Computed values

formula	functional	remark	segregation energy from the W lattice interior, most stable bulk site as reference (negative = stable segregation) [eV]
boron diffusion along the Σ9 (114)[1-10] symmetric tilt grain boundary in bcc W	GGA-PBEsol	the same calculation in r2SCAN missed its lab check	-4.15